{"compound": "R-3m TlSbTe2(01-12) on F-43m InP(110)", "method": "r2SCAN+rVV10 with HSE06 band edges", "valence band lineup (film measured from the substrate) [eV]": 0.938, "conduction band lineup (film measured from the substrate) [eV]": -0.333}
{"compound": "Te2SO7(010) (Pmn2_1)/BaAgSb(11-20) (P6_3/mmc) heterojunction", "method": "r2SCAN+rVV10 with HSE06 band edges", "valence band lineup (film measured from the substrate) [eV]": -4.29, "conduction band lineup (film measured from the substrate) [eV]": 0.181}
{"compound": "Rb2PtS2(001) (Immm) with a Co2Si(001) (Pnma) overlayer", "method": "r2SCAN+rVV10", "shortest nearest-neighbour distance across the interface [Å]": 3.30, "interface dipole potential step ΔV [eV]": 2.90}
{"compound": "CaMg2Sb2(0001) (P-3m1) with a CaSnO3(0001) (R-3) overlayer", "method": "r2SCAN+rVV10", "ideal work of separation (W_sep) [J m-2]": 0.962, "shortest nearest-neighbour distance across the interface [Å]": 2.07, "interface dipole potential step ΔV [eV]": -4.13}
{"compound": "monolayer PbI2 contacted by ZrC(100)", "method": "r2SCAN+rVV10 with HSE06 band edges", "remark": "this method failed a lab check: a barrier's change between two contacts, against spectra", "hole barrier height [eV]": 2.92}
{"compound": "Ag3Ru on amorphous Al2O3", "method": "r2SCAN with HSE06 band edges", "remark": "a learned potential made the glass; doubtful", "hole barrier height [eV]": 4.17}
{"compound": "Ta3N5(023) (Cmcm) with a DyCl3(001) (Cmcm) overlayer", "method": "r2SCAN+rVV10", "ideal work of separation (W_sep) [J m-2]": 0.583, "shortest nearest-neighbour distance across the interface [Å]": 2.36, "interface dipole potential step ΔV [eV]": 0.810}
{"compound": "R-3m NaLuS2(0001) on P-3m1 SnSe2(0001)", "method": "r2SCAN+rVV10", "ideal work of separation (W_sep) [J m-2]": 0.404, "shortest nearest-neighbour distance across the interface [Å]": 3.10, "interface dipole potential step ΔV [eV]": -2.27}
{"compound": "BiOBr(001) (P4/nmm)/BaSb2O6(10-12) (P-31m) heterojunction", "method": "r2SCAN+rVV10 with HSE06 band edges", "valence band lineup (film measured from the substrate) [eV]": 0.462, "conduction band lineup (film measured from the substrate) [eV]": -1.61}
{"compound": "RhSi(100) (P2_13) with a LaNi2(100) (Fd-3m) overlayer", "method": "r2SCAN+rVV10", "ideal work of separation (W_sep) [J m-2]": 2.89, "shortest nearest-neighbour distance across the interface [Å]": 2.25, "ΔΦ (film relative to the substrate) [eV]": -1.94}
{"compound": "BaTiO3(110) (P4mm) with a BaZnF4(010) (Cmc2_1) overlayer", "method": "r2SCAN+rVV10", "ideal work of separation (W_sep) [J m-2]": 0.935, "shortest nearest-neighbour distance across the interface [Å]": 2.57, "interface dipole potential step ΔV [eV]": -0.0546}
{"compound": "WSSe/In2Se3-tet vdW heterojunction", "method": "HSE06 with r2SCAN's spin-orbit shift", "theoretical band gap E_g of the bottom layer [eV]": 1.50, "theoretical band gap E_g of the top layer [eV]": 1.90}
{"compound": "monolayer SnSe contacted by Pd(111)", "method": "r2SCAN+rVV10 with HSE06 band edges", "remark": "this method failed a lab check: a barrier's change between two contacts, against spectra", "electron barrier height [eV]": 0.697, "hole barrier height [eV]": 0.848}
{"compound": "SiGe (28.125% Ge)/SiGe (25% Ge) interface, pseudomorphic on Si(001)", "method": "HSE06 + spin-orbit coupling", "conduction band lineup (second layer measured from the first layer) [eV]": -0.0108, "valence band lineup (first layer measured from the second layer) [eV]": 0.0316, "theoretical band gap E_g of the first layer [eV]": 0.915, "theoretical band gap E_g of the second layer [eV]": 0.935}
{"compound": "MgB9N(0001) (R-3m) with a Pd(111) (Fm-3m) overlayer", "method": "r2SCAN+rVV10", "remark": "this method failed a lab check: work of separation", "ideal work of separation (W_sep) [J m-2]": 4.44}
{"compound": "NbSe2(0001) (P6_3/mmc) on a Te4O9(0001) (R-3) substrate", "method": "r2SCAN+rVV10 with HSE06 band edges", "remark": "this method failed a lab check: a barrier's change between two metals on one substrate", "electron barrier height [eV]": 1.95, "hole barrier height [eV]": 1.67}
{"compound": "Au2O3(010) (Fdd2) with an Ag(111) (Fm-3m) overlayer", "method": "r2SCAN+rVV10", "shortest nearest-neighbour distance across the interface [Å]": 2.24, "interface dipole potential step ΔV [eV]": -2.04}
{"compound": "Fm-3m YB12(110) on R-3c Al2O3(01-12), fit 4", "method": "r2SCAN+rVV10", "remark": "this method failed a lab check: work of separation", "ideal work of separation (W_sep) [J m-2]": 1.81}
{"compound": "Pb(111) on TiN(110)", "method": "r2SCAN+rVV10", "separation work [J m-2]": 1.65, "effective work of adhesion min(W_sep, 2γ_metal) [J m-2]": 0.931, "wetting angle θ [degrees]": 0, "interface spacing [Å]": 2.44}
{"compound": "2L-AuTeI", "method": "r2SCAN+rVV10", "work of adhesion (W_ad) [J m-2]": 0.254, "k_s [GPa/nm]": 10.5, "interlayer gap between outermost atomic planes [Å]": 2.53}
{"compound": "In4Sn3O12(001) (P-1) with an As2Te3(001) (C2/m) overlayer", "method": "r2SCAN+rVV10", "ideal work of separation (W_sep) [J m-2]": 0.648, "shortest nearest-neighbour distance across the interface [Å]": 1.79, "interface dipole potential step ΔV [eV]": -0.419}
{"compound": "Ba2GeTe2Se2", "space_group": "P2_1/m", "method": "HSE06", "smallest HSE06 direct gap between the first and second conduction bands near the band edge (up to 5 eV) [eV]": 0.31}
{"compound": "Au(111) (Fm-3m) with a Sr2Ru3O10(100) (C2/m) overlayer", "method": "r2SCAN+rVV10", "ideal work of separation (W_sep) [J m-2]": 0.647, "shortest nearest-neighbour distance across the interface [Å]": 2.41, "ΔΦ (film relative to the substrate) [eV]": -1.02}
{"compound": "Sr4Bi2O", "space_group": "I4mm", "method": "HSE06", "valence band complexity factor N_v*K* from HSE06": 1.3, "minimum effective mass of holes over all directions at the HSE06 level [m0]": 0.19, "HSE06-calculated hole mass m_h along the highest-mass direction [m0]": 1.37, "minimum same-k energy spacing between the topmost valence band and the next near the valence band maximum in HSE06 [eV]": 0.09, "assured hole Fermi surface complexity factor (HSE06)": 1.3, "assured DOS mass m_d* for holes from HSE06 [m0]": 0.32}
{"compound": "Ge(100) (Fd-3m) with a ZnSb2O6(100) (P4_2/mnm) overlayer", "method": "r2SCAN+rVV10", "ideal work of separation (W_sep) [J m-2]": 2.02, "shortest nearest-neighbour distance across the interface [Å]": 1.71, "interface dipole potential step ΔV [eV]": 2.39}
{"compound": "Bi2Al4O9(100) (Pbam) with a W5Si3(110) (I4/mcm) overlayer, lattice match 2", "method": "r2SCAN+rVV10", "shortest nearest-neighbour distance across the interface [Å]": 1.73, "interface dipole potential step ΔV [eV]": 2.09}
{"compound": "PbZr0.25Ti0.75O3/PbSnO3 interface, pseudomorphic on KTaO3(001)", "method": "a dielectric-dependent hybrid + spin-orbit coupling", "remark": "this method failed a lab check: barrier for electrons", "conduction band lineup (second layer measured from the first layer) [eV]": 0.230}
{"compound": "Co2Si(100) (Pnma) with a Ni2Si(100) (Pnma) overlayer", "method": "r2SCAN+rVV10", "ideal work of separation (W_sep) [J m-2]": 6.02, "shortest nearest-neighbour distance across the interface [Å]": 2.26, "ΔΦ (film relative to the substrate) [eV]": 0.652}
{"compound": "CaMnO3(001) (Pnma) with a ZrSe3(001) (P2_1/m) overlayer", "method": "r2SCAN+rVV10", "ideal work of separation (W_sep) [J m-2]": 0.433, "shortest nearest-neighbour distance across the interface [Å]": 3.27, "interface dipole potential step ΔV [eV]": -0.285}
{"compound": "R-3m SrSn2As2(0001) on Pm-3m BaMoO3(111)", "method": "r2SCAN+rVV10", "ideal work of separation (W_sep) [J m-2]": 1.49, "shortest nearest-neighbour distance across the interface [Å]": 2.50, "ΔΦ (film relative to the substrate) [eV]": -0.173}
{"compound": "NiAl(110) (Pm-3m) on an AgAlTe2(103) (I-42d) substrate, lattice match 4", "method": "r2SCAN+rVV10 with HSE06 band edges", "remark": "this method failed a lab check: a barrier's change between two metals on one substrate", "electron barrier height [eV]": 1.07, "hole barrier height [eV]": 0.891}
{"compound": "Te2O5", "space_group": "P21", "method": "derived from HSE06 and from an estimate of the branch point (r2SCAN)", "shifted CNL position E_CNL − E_V [eV]": 2.585}